First-principles data

[r2SCAN on HSE06 geometries] zinc blende Si0.5Ge0.5, Fe_i, an ordered alloy, charge 0, spin 1, about Td symmetry, nucleus: Ge with 4 Si at 2.40 Å, 4.8 Å from the atom with the most spin, mean of 4 alike (remark: the isotropic part lacks core polarization): isotropic ⁷³Ge hyperfine coupling a = 3.83 MHz, axial ⁷³Ge hyperfine coupling b (A∥ = a + 2b) = -0.08 MHz